ZnO, 2D slab; PBEsol+D3; VBM depth below vacuum: 4.2 eV
Sb$_2$Te$_3$, 2D slab; DFT (PBE); VBM depth below vacuum: 4.9 eV
BiInBr$_6$, 2D slab, biaxial strain ε$_∥$ = +4.8%; DFT (PBEsol); VBM depth below vacuum: 7.3 eV
Sn$_3$GeS$_8$, 2D slab, +3% uniaxial strain along the shortest lattice vector; DFT (PBE); VBM depth below vacuum: 7.0 eV
Sn$_3$S$_4$Se$_2$, 2D slab, biaxial strain ε$_∥$ = +1%; DFT (PBE) (remark: doubtful); VBM depth below vacuum: 6.1 eV
GeTe, 2D slab, biaxial strain ε$_∥$ = -1%; r2SCAN meta-GGA; VBM depth below vacuum: 4.2 eV
HfSSe, 2D slab; HSE06 hybrid DFT; VBM depth below vacuum: 6.3 eV
GeSb$_2$Te$_4$, 2D slab, -1% uniaxial strain along the shortest lattice vector; PBEsol+SOC; VBM depth below vacuum: 4.9 eV
GeAs$_2$STe$_3$, 2D slab, in the GeSb$_2$STe$_3$ lattice; DFT (PBE) (remark: doubtful); VBM depth below vacuum: 4.8 eV
Ga$_3$N$_3$H$_2$, 2D slab; HSE06@PBE (remark: doubtful); VBM depth below vacuum: 2.7 eV
Mo$_3$S$_4$Se$_2$, 2D slab; DFT (PBE) (remark: doubtful); VBM depth below vacuum: 5.4 eV
Sb2STe2, sheet, -1.2% biaxial strain in its plane; r2SCAN meta-GGA; VBM depth below vacuum: 5.3 eV
Bi$_2$InSb$_3$Se$_9$, 2D slab; r²SCAN+rVV10 (remark: doubtful); VBM depth below vacuum: 5.6 eV
Ga$_2$TeSe, 2D slab, -1% in-plane uniaxial strain perpendicular to the shortest lattice vector; HSE06@PBE (remark: doubtful); VBM depth below vacuum: 5.8 eV
In2SeS, sheet; revPBE+D3(BJ) (remark: doubtful); VBM depth below vacuum: 6.3 eV
Sb$_2$Se$_3$, 2D slab, biaxial strain ε$_∥$ = +2%; HSE06 hybrid DFT; VBM depth below vacuum: 5.7 eV
SnPtSe$_4$, 2D slab, biaxial strain ε$_∥$ = -3%; r2SCAN meta-GGA; VBM depth below vacuum: 5.6 eV
B2PN, sheet; DFT (PBEsol); VBM depth below vacuum: 4.9 eV
AsSbSeTe$_2$, 2D slab, biaxial strain ε$_∥$ = +3%; DFT (PBE); VBM depth below vacuum: 5.1 eV
CrGeTe$_3$, 2D slab, biaxial strain ε$_∥$ = +2.4%; DFT (PBEsol); VBM depth below vacuum: 5.2 eV
ScSbSeTe2, sheet; WC (remark: doubtful); VBM depth below vacuum: 5.8 eV
PbSnNF, 2D slab, biaxial strain ε$_∥$ = +2.4%; DFT (PBEsol) (remark: doubtful); VBM depth below vacuum: 4.9 eV
MoW$_2$Se$_6$, 2D slab; LDA+SOC; VBM depth below vacuum: 5.2 eV
InS, sheet; DFT-LDA; VBM depth below vacuum: 5.9 eV
GeS, 2D slab, in the GeSe lattice; PBE+SOC; VBM depth below vacuum: 5.2 eV
HgZnI$_4$, 2D slab; DFT (PBE); VBM depth below vacuum: 6.3 eV
CuBr, 2D slab; HSE06 hybrid DFT; VBM depth below vacuum: 6.3 eV
BiIn$_2$SbTe$_6$, 2D slab, +2% uniaxial strain along the shortest lattice vector; HSEsol (remark: doubtful: the step to a band edge, which was taken from another method's bands, may not hold here); VBM depth below vacuum: 5.6 eV
BN, sheet; HSE06@PBE; VBM depth below vacuum: 6.6 eV
BiOI, sheet, +1% uniaxial strain along a shortest lattice vector; DFT-LDA; VBM depth below vacuum: 6.4 eV
Ge$_2$PBr, 2D slab, biaxial strain ε$_∥$ = -2%; HSEsol; VBM depth below vacuum: 5.5 eV
AsSbSTe$_2$, 2D slab; r²SCAN+D3(BJ) (remark: doubtful); VBM depth below vacuum: 5.9 eV